the reaction CHC* → C2* + H* on Ir(100) by optB88-vdW//rev-vdW-DF2 (remark: the same calculation in rev-vdW-DF2 missed its lab check) -> E<sub>TS</sub> − E<sub>IS</sub>, with the adsorbed reactant as initial state 1.35 eV